First-principles data

crystal  symmetry  system  method  remark  result
BCl3 adsorbed on α-cristobalite SiO2(101) with 2.4 –OSi(CH3)3 and 2.4 –OH per nm²  -  coverage 0.61 per nm², intact  RPA+rSE@PBEsol//r²SCAN+rVV10  not checked against measurements; distant slab atoms move, so it may depend on the cell's size; one of several forms of this termination; at best metastable, as a reacted form is lower in r2SCAN+rVV10  adsorbate binding energy Eb (more negative = stronger binding) -0.48 eV
H interstitial in an amorphous In-Ga mixed oxide (In:Ga = 1:2 by moles of metal)  -  180-atom sample no. 2  HISS  a learned potential made the glass; not checked against measurements  energy below the CB edge at which the formation energies of the most stable +1 site and the most stable -1 site cross (hydride only for charge -1) -0.43 eV; E_CBM − ε(+1/-1), each charge state in its own ground-state site 0.02 eV
gaseous ReH  -  name: rhenium monohydride  ωB97M-V//ωB97X-D3(BJ)  -  H 1s character of the excess-electron orbital in the relaxed anion 30 %; Re 5d character of the excess-electron orbital in the relaxed anion 19 %; Re 6s character of the excess-electron orbital in the relaxed anion 18 %; contribution from outside the free atoms' occupied shells to the extra electron's orbital in the optimised anion 34 %; RMS orbital radius of the additional electron in the relaxed negative ion 2.4 angstrom
a free-standing (110) film of 10 cation layers cut from rock salt (Fm-3m) MgO  -  2×2 cell, with 7 H2O taken up on each face per 50 Å² cell  r²SCAN on r²SCAN+rVV10 geometries  the same calculation in r2SCAN+rVV10 missed its lab check  specific surface energy (mean of both faces, relative to the crystal and free H2O at 0 K) -1.1 J m-2; mean H2O uptake energy per molecule, relative to the adsorbate-free film (negative if downhill) -1.600 eV
Ag  Fm-3m, #225  ISF lying in the (111) plane, under 3% compressive strain along the plane's normal, counting the work against that constant stress  RPBE on r²SCAN geometries  not checked against measurements  planar fault energy 23.9 mJ/m²
diamond cubic Si  Fd-3m  Ge on Si's site next to interstitial Co, charge +1, spin 1, about C2v symmetry  HSE06  -  integrated spin density summed over all Co sites 1.81 electrons; integrated spin density summed over all Ge sites -0.01 electrons; integrated spin density summed over all Si sites 0.20 electrons
the aqueous cleavage of the Si-N bond of Si(OSiH3)(NH2)2-NHSiH3 (a cluster model of silicon oxynitride) by HF with H3O⁺  -  3 further explicit waters, etchant at 1 mol/L, its parts already together, associative path  B3LYP-D4/C-PCM  this method missed its lab check; probably overstates the barrier, as another protonated group would leave first; ωB97M-V's Si-N barriers are far below those from measured etch rates  G(top) − G(bottom) at 25 °C for the two points that set the ωB97M-V barrier 23.4 kJ/mol
Ag_i in a-Si:H ([H] = 10 at.%)  -  charge -1, Fermi level at mid-gap, mean over cells' lowest sites  r²SCAN+rVV10 on r²SCAN geometries  not checked against measurements; a learned potential made the glass  dissolution energy relative to bulk Ag 0.29 eV; dissolution energy with respect to a free Ag atom -2.88 eV
polar orthorhombic (Pca21) HfO2 with Mg on 3.12% of the cation sites and compensating vacancies on 1.56% of the O sites  -  (001) film at -1% biaxial strain, one quasi-random Hf31MgO63 cell, uniform polarization reversal with oxygen crossing the cation planes, through Pbcm  LDA  the same calculation in r2SCAN+rVV10 missed its lab check; real films switch at far lower fields  Ec (intrinsic, max. path slope, forward) 20.3 MV/cm; backward intrinsic coercive field (maximum-slope estimate from the switching path) 20.4 MV/cm
diamond (C)  -  S_C, neutral  r²SCAN + T-matrix and Boltzmann transport  this method missed its lab check  300 K lattice thermal conductivity at a defect density of 1E17 cm-3 2310 W/m·K; κL at room temperature with 1 × 10¹⁸ defects/cm³ 2100 W/m·K; lattice thermal conductivity at room temperature for a defect concentration of 1 × 10¹⁹ cm⁻³ 1300 W/m·K; lattice heat conductivity for 1 × 10²⁰ defects per cubic centimetre at room temperature 465 W/m·K
4H-SiC  -  Ni_i  r²SCAN with HSE06 band edges  a lower state may be missing; less sure for a partly filled d or f shell; the host's gap may be too narrow  (0/+) thermodynamic transition level above the valence band edge 0.69 eV; (0/+) thermodynamic transition level below the conduction band edge 2.44 eV
hydroxylated alpha-Al2O3 (0001) carrying 15.3 × 10¹⁴ bridging OH/cm²  -  band of the O-H stretch of weakly hydrogen-bonded OH bonded to two Al (mixed with the O-H stretch of OH bonded to two Al; one mode per cell) at the reacting site after the step O-H* + SiH2Cl2 → O-SiH2Cl* + HCl, 1.4 nm² cell  rev-vdW-DF2  such values missed their lab check in r2SCAN+rVV10; the product may have lower forms  harmonic normal-mode frequency 3660 cm-1
one Rh atom on free-standing monolayer 1T-HfSe2 with two Se vacancies, one in each face and as close as they can be  -  -  HSE06+rVV10 on r²SCAN+rVV10 geometries  not checked against measurements; the empty opening is metastable; assumes that the spin changes freely; leaving the opening costs more  penetration barrier through the sheet from the landing site 1.31 eV
TiSi  Pnma, #62  V_Ti  PBEsol + dilute-defect thermodynamics with r²SCAN vibrations  the same calculation in r2SCAN missed its lab check on diffusion in compounds  log10 of the equilibrium defect concentration per lattice site at 400 °C in the stoichiometric crystal -16.9; lg cd at thermal equilibrium, 400 °C, +0.2 at.% Si off stoichiometry, cd per lattice site -6.9; lg cd at thermal equilibrium, 400 °C, +0.2 at.% Ti off stoichiometry, cd per lattice site -27.2
CH2C(CH2)OH adsorbed on Cu(111)  -  -  rev-vdW-DF2  -  nearest-neighbour C_ads–Cu_surf distance 2.10 angstrom; carbon–hydrogen bond length in the adsorbate 1.09 angstrom; r(C–C) within the adsorbate 1.42 angstrom; carbon–oxygen bond length in the adsorbate 1.36 angstrom; oxygen–hydrogen bond length in the adsorbate 0.98 angstrom
rocksalt LuBi  Fm-3m, #225  -  PBEsol + Boltzmann transport with electron-phonon scattering  the same calculation in r2SCAN missed its lab check; without dispersion, so weakly bound layers or chains may lie too far apart  phonon contribution to the electrical resistivity at 295 K 19.9 μΩ-cm; EMFP at 295 K (ρλ product / phonon-limited resistivity) 24.0 nm
gaseous RuHF5  -  -  PBE0-D3(BJ)  a species has a lower, rearranged form  molecular dipole moment 1.34 D; HOMO energy, E_HOMO -10.49 eV; calculated ΔE_HOMO-LUMO 4.12 eV; vibrational zero-point energy 50.9 kJ/mol; molar entropy under standard conditions of pressure, 298 K 375 J/(mol K); harmonic frequency of the strongest IR band 727 cm-1
Li atom dissolved interstitially in amorphous La2O3  -  charge +1, mean over cells' lowest sites  r2SCAN  this method missed its lab check; a learned potential made the glass  minimum interatomic distance to Li 1.86 angstrom
first transition state in the aqueous cleavage of the Si-Si bond of Si(SiH3)2(OH)-SiH3 (a cluster model of silicon) by HF2⁻  -  4 further explicit waters, etchant at 1 mol/L, associative path; at this point: Si-F forms and 2 H transfers  ωB97M-V/SMD//B3LYP-D4  -  Si-Si WBO (bond to leaving group) 0.94; IAO partial charge of the central Si 0.64 e; IAO-derived partial atomic charge on the Si being displaced 0.37 e; Wiberg bond index (WBI) for the incipient Si–F bond 0.18
CHCHC adsorbate on Al3Ta(110), Al-terminated  -  -  RPBE//rev-vdW-DF2  the same calculation in rev-vdW-DF2 missed its lab check  formation energy referenced to gas-phase CH4 and H2 4.64 eV
gas-phase reaction MoF2Cl3 → MoFCl3 + F  -  -  PBE0-D3(BJ)  -  bond dissociation enthalpy at 298 K 334.1 kJ/mol; entropy change of the reaction at 298 K and 1 bar 146 J/(mol K)
the reaction (Cp)* → CHCHCHCHCH* on Si-terminated PtSi(011) (axes b < a < c)  -  -  optB88-vdW//rev-vdW-DF2  not checked against measurements  ΔE_rxn (species adsorbed separately) 0.15 eV
Ta-doped InGaZnO4 (R3m, 25% of Ga sites substituted, 3.1×10²¹ cm⁻³)  -  crystal with Ga and Zn in separate layers, periodic array of neutral dopants, at the undoped r2SCAN lattice, no spin-orbit coupling  HSE06 on r²SCAN geometries  not checked against measurements; dopant states pin the Fermi level, so the carrier count is an estimate  mean energy of the lowest majority-spin Ta d level in the conduction band (above the valence band edge) 5.10 eV; bottom of the lowest majority-spin Ta d level in the conduction band (above the valence band edge) 4.84 eV; top of the lowest majority-spin Ta d level in the conduction band (above the valence band edge) 5.26 eV; occupation of the lowest majority-spin Ta d state in the CB 34 %; share on Ta of the lowest majority-spin Ta d level in the conduction band 66 %
gaseous C2N2⁻  -  doublet, anion of: cyanogen  ωB97X-D3(BJ)  -  harmonic wavenumber of normal mode 1 of 6 in order of increasing frequency 155 cm-1; harmonic wavenumber of normal mode 2 of 6 in order of increasing frequency 249 cm-1; harmonic wavenumber of normal mode 3 of 6 in order of increasing frequency 279 cm-1; harmonic wavenumber of normal mode 4 of 6 in order of increasing frequency 843 cm-1; harmonic wavenumber of normal mode 5 of 6 in order of increasing frequency 1900 cm-1; harmonic wavenumber of normal mode 6 of 6 in order of increasing frequency 2174 cm-1